{"formula": "ε-HfH2", "sg": "I4/mmm", "case": "(100) surface, 6.9 Å film", "xc": "PBE+SOC", "workfunction [eV]": 3.13}
{"formula": "Cd3MgZn2O6 (cadmium magnesium zinc oxide)", "sg": "P31m", "case": "(10-10) surface, 10.1 Å film", "xc": "HSE06@PBE", "E_vac − E_CBM [eV]": 4.73}
{"formula": "HgCd5S3Te3", "sg": "P3m1", "case": "Bi(Te) defect (site 2 of 3), 1 in 9", "xc": "GGA-PBE", "remark": "doubtful: it includes the strain energy of another functional's geometry", "substitution energy E_sub [eV]": 1.81}
{"formula": "Ga3PAsSb", "sg": "P3m1", "case": "Sn substituting for Ga (next to 1 P and 3 Sb), 16.7% Sn", "xc": "GGA-PBEsol", "cell length a [Å]": 4.077, "unit cell dimension c [Å]": 10.32, "mean dopant–neighbour distance over the 4 closest atoms [Å]": 2.747, "change in cell volume per atom [%]": 4.598}
{"formula": "ordered SrHf0.5Ti0.5O3", "sg": "I4/m", "xc": "GGA-PBE", "frequency of the lowest Γ-point optical mode (negative values denote imaginary frequencies) [cm^-1]": -39.84}
{"formula": "TiNbO4", "sg": "Cmmm", "xc": "GGA-PBEsol", "cell length a [Å]": 6.621, "cell parameter along the b axis [Å]": 6.757, "unit cell dimension c [Å]": 2.955, "ρ [g/cm³]": 5.145, "average nearest-neighbor distance [Å]": 1.982, "mean bond length at the Nb site for 6-fold coordination [Å]": 2.021}
{"formula": "ordered Cd0.5Hg0.5S(11-20)", "sg": "R3m", "case": "6.2 Å film", "xc": "HSE06@PBE", "calculated direct band gap [eV]": 2.156}
{"formula": "Hf2Zr2S5Se3", "case": "sheet", "xc": "GGA-PBEsol", "E_vac − E_CBM [eV]": 5.30}
{"formula": "TiW", "sg": "Cmmm", "case": "(100) surface, 6.3 Å film", "xc": "r²SCAN", "calculated energy gap [eV]": 0.00}
{"formula": "Ti2CoNiSi8 (titanium cobalt nickel silicide)", "sg": "Cmmm", "case": "neutral Si(i) defect, 24-atom cell, from the pure elements", "xc": "PET-MAD-S 1.6 (machine-learned potential)", "formation enthalpy [eV]": 0.37}
{"formula": "phenacite-type germanium(IV) nitride", "xc": "GGA-PBEsol", "volume per atom [Å^3/atom]": 12.6}
{"formula": "Al3N2As", "sg": "Cm", "case": "Te(As) defect, 1 in 5", "xc": "GGA-PBE", "cell length a [Å]": 5.861, "cell parameter along the b axis [Å]": 10.51, "unit cell dimension c [Å]": 3.271, "mean dopant–neighbour distance over the 4 closest atoms [Å]": 2.689, "change in cell volume per atom [%]": 1.510}
{"formula": "Hf2AlRbS4O2", "sg": "Cmmm", "xc": "SevenNet-l3i5+D3(BJ) (machine-learned potential)", "ΘD (elastic) [K]": 353.1}
{"formula": "AgZn2InSe4 (silver zinc indium selenide)", "sg": "P1", "case": "Cd(In) defect, 1 in 4", "xc": "GGA-PBE", "cell length a [Å]": 4.128, "cell parameter along the b axis [Å]": 7.287, "unit cell dimension c [Å]": 7.325, "mean dopant–neighbour distance over the 4 closest atoms [Å]": 2.652, "change in cell volume per atom [%]": -0.506}
{"formula": "orthorhombic magnesium silicon nitride(100)", "sg": "Pna21", "case": "8.0 Å film", "xc": "GGA-PBE", "average nearest-neighbor distance [Å]": 1.778, "separation of the film's two opposite outermost atomic planes [Å]": 6.410, "minimum nearest-neighbour distance [Å]": 1.658}
{"formula": "diamond cubic silicon(001)", "case": "5.4 Å film, hydrogen-capped", "xc": "HSE06@PBE", "E_vac − E_CBM [eV]": 3.08}